Q: What does optB88-vdW//rev-vdW-DF2 give for Ru(MeCp)2 adsorbed on Ru(0001) precovered with 7.5 NH per nm² (simulation cell of 1.59 nm² in the surface plane) (remark: the same calculation in rev-vdW-DF2 missed its lab check on clean surfaces; the layer has a lower arrangement that the search missed)?
A: The adsorption energy ΔE_ads (exothermic negative) is -1.14 eV.